| compound | space group | method | result |
|---|---|---|---|
| BaYbMgAs2 | Cmc21, No. 36 | r²SCAN+rVV10 | mean Bader effective charge Q_B of Ba 1.30 e; mean Bader effective charge Q_B of Yb 1.35 e; mean Bader effective charge Q_B of Mg 1.55 e; mean Bader effective charge Q_B of As -2.10 e |
| Fe2P2O7 | P-1 | r²SCAN+U | electron DOS mass m_de 15 mₑ; conduction band effective density of states N_c at 300 K 1.4e+21 cm^-3; separation between the lowest conduction band and the next one of the same spin 0.00 eV; m_h* (DOS) 25 mₑ; valence-band effective DOS at 300 K 3.1e+21 cm^-3; energy offset ΔE to the next same-spin valence band 0.03 eV |